| crystal | case | functional | remark | result |
|---|---|---|---|---|
| bare Ge(100), with buckled dimers (p(2×2)) | Ta atom (in C8H24N4Ta; bonded to 4 N, and to Ge of the surface) of the adsorbed product of the step Ta(NMe2)5 → Ta(NMe2)4* + NMe2*, coverage 0.78 per nm² | r²SCAN ΔSCF on r²SCAN+rVV10 geometries | not checked against measurements; the product may have lower forms; less sure for a transition metal in a compound | initial-state part of the Ta 4f7/2 shift (relative to Ta bonded to 5 N in gaseous Ta(NMe2)5) 2.23 eV |
| In₂O₃ (Ia-3) at a substitutional Br doping level of 1.9×10²¹/cm³ (4.17% of O positions) | periodic dopants in charge state q = 0, undoped lattice parameters from r2SCAN, w/o SOC | HSE06 on r²SCAN geometries | not checked against measurements | Fermi level referenced to the CBM in the charged, jellium-compensated undoped cell with as many conduction electrons 1.774 eV |
| a-InGaO (In:Ga = 2:1) | O atom (bonded to 1 In and 3 Ga; to 1 In and 2 Ga without the defect; 3.89 Å from the defect) at interstitial H (charge -1; as a hydroxyl; nearest metals In at 2.4 Å, In at 2.5 Å, In at 2.5 Å, In at 2.9 Å and Ga at 3.2 Å) | LAK on r²SCAN geometries | such values missed their lab check; a learned potential made the glass; it may ionize in a larger cell; metals trap two of the electrons, and in HSE06 such forms are almost never as stable as charge +1; includes a lasting rearrangement of the glass | ¹⁷O QCC (C_Q) 3.34 MHz |
| F-modified TiN(100) (1.4 F nm⁻² added to the bare surface) | recoil ejection of TiF from the surface, TiF with 5 Ti-N bonds to the surface given 8.762 eV of translational energy straight out along the normal, its Ti starting 1.83 Å under the highest atom, single run in a 0.71 nm² cell at 0 K | r²SCAN molecular dynamics | - | maximum attractive force on the departing TiF 4.73 eV/Å; outward normal displacement Δz of TiF at the force maximum 1.21 Å; TiF exit angle relative to the normal as it clears the surface 5 °; E∥ of TiF as it clears the surface 0.00 eV; rovibrational kinetic energy of TiF as it clears the surface 0.07 eV; slab kinetic energy as TiF clears the surface 0.71 eV |